r2SCAN+D3(BJ) run on ordered Hf0.5Zr0.5O3 (space group No. 6) finished: median optical excitation energy = 9.559 eV
SOGGA11 run on chalcopyrite CuBSe2 (space group I-42d) finished: median optical excitation energy = 4.359 eV
r²SCAN run on TaCoSi (space group No. 216) finished: median optical excitation energy = 3.461 eV
mTASK run on Sc2PbZrO6 (space group No. 146) finished: median optical excitation energy = 8.649 eV
GGA-PBEsol run on silicon dioxide (space group No. 182) finished: median optical excitation energy = 12.86 eV
GGA-PBEsol run on BaBiSe2F (space group No. 129) finished: median optical excitation energy = 1.816 eV
GGA-PBEsol run on tetragonal perovskite strontium stannate, at p = 6 GPa finished: median optical excitation energy = 8.967 eV
GGA-PBEsol run on calcium fluorosilicate (space group No. 148), uniaxial [0001] strain of +2%, laterally clamped finished: median optical excitation energy = 16.36 eV, applied uniaxial stress (σ > 0 for tension) = 0.897 GPa
evGW@r2SCAN run on antifluorite potassium hexachlororhenate(IV) (remark: not the ground state) finished: median optical excitation energy = 12.64 eV
r²SCAN run on lead borophosphate (space group No. 152), biaxially strained by +2.4% in the (10-10) plane finished: median optical excitation energy = 10.26 eV, E(ε) − E(0) = 7.699 meV per atom, mean in-plane stress σ∥ (positive = tensile) = 4.577 GPa
LDA run on bismuth selenobromide (space group No. 156) finished: median optical excitation energy = 3.618 eV
TPSS run on magnesium orthogermanate (space group No. 12) finished: median optical excitation energy = 9.874 eV
SG4 run on orthorhombic perovskite magnesium metagermanate finished: median optical excitation energy = 10.06 eV
r²SCAN run on cadmium selenide (space group No. 217) finished: median optical excitation energy = 5.162 eV
r²SCAN run on BaSrLaNbO6 (space group No. 8) finished: median optical excitation energy = 8.223 eV
GGA-PBEsol run on NaZrPO5 (space group C2/c), +3.6% biaxial strain in the (001) plane finished: median optical excitation energy = 9.121 eV, E(ε) − E(0) = 14.88 meV per atom, mean in-plane stress σ∥ (positive = tensile) = 5.251 GPa